At the DFT-r2SCAN level, a tin–bismuth defect pair (SnGe–BiGe) in diamond-cubic Ge (Fd$\bar{3}$m) (at the experimental lattice parameters, charge state +1) shows a mean Bader charge per atom for 3 Ge atoms lying 3.2 Å from the defect center of -0.09 e, a mean Bader charge per atom for 3 Ge atoms lying 3.4 Å from the defect center of -0.01 e, a mean Bader charge per atom for 2 Ge atoms lying 4.2 Å from the defect center of 0.01 e, a mean Bader charge per atom for 5 Ge atoms lying 4.3 Å from the defect center of 0.01 e, a mean Bader charge per atom for 3 Ge atoms lying 5.1 Å from the defect center of 0.01 e and a mean Bader charge per atom for 3 Ge atoms lying 5.2 Å from the defect center of 0.01 e.